Simulation summary

Within r²SCAN, amorphous Ti$_{0.64}$W$_{0.06}$B$_{0.3}$ (remark: a learned potential made the glass) is found to have a density of 5.519 g/cc, a mean number of nearest neighbours of 11.657, a mean bond length ⟨d⟩ of 2.665 Å and a formation energy of -0.266 eV per atom.
amorphous Hf$_{0.76}$Sc$_{0.14}$Ta$_{0.1}$O$_{1.98}$ was studied in r2SCAN+rVV10 (remark: a learned potential made the glass), where its density equals 8.66 g/cc.
amorphous Zr$_{0.51}$Ba$_{0.28}$Ti$_{0.21}$O$_{1.72}$ was studied in r2SCAN+rVV10 (remark: a learned potential made the glass), where its density equals 5.06 g/cc.
Within r2SCAN+rVV10, amorphous La51Ti32Al17 oxide (remark: a learned potential made the glass) is found to have a density of 5.223 g/cc, a modulus of elasticity of 89.651 GPa, an average cation coordination number of 6.192, a mean bond length ⟨d⟩ of 2.265 Å and a formation energy of -3.565 eV per atom.